First-principles data

CH3OH adsorbed on Ir(111) precovered with 3.9 CO per nm², 1.03 nm² cell by rev-vdW-DF2 => minimum adsorbate–surface O–Ir distance 2.28 Å, intra-adsorbate C–H bond length 1.10 Å, intra-adsorbate C–O bond length 1.45 Å, intra-adsorbate O–H bond length 0.98 Å